α-cristobalite SiO2(101) surface with 4.9 single silanol groups per nm², C atom (bonded to H, O and 2 C; one of 4 alike) of intact adsorbed Zr(OiPr)4, coverage 0.61 per nm² by PBEsol ΔSCF on r2SCAN+rVV10 geometries (remark: its lab check passed, but had no case like this; at best metastable, as a reacted form is lower) -> C 1s binding energy (referenced to the vacuum level of the adsorbate-free surface, calibrated to one measured line) 291.38 eV
hydroxylated (-111) surface of monoclinic HfO2 with 2.3 terminal and 2.3 bridging OH groups per nm², surface O atom (bonded to H and Hf; 0.4 Å above the adsorbate-free surface's top heavy atom) beside intact adsorbed Ti(OMe)4, coverage 0.76 per nm² by HSE06 ΔSCF on r2SCAN+rVV10 geometries (remark: its lab check passed, but had no case like this; a bond of the surface opens) -> O 1s binding energy (referenced to the vacuum level of the adsorbate-free surface, calibrated to one measured line) 535.59 eV, O 1s CLS relative to the substrate component 0.39 eV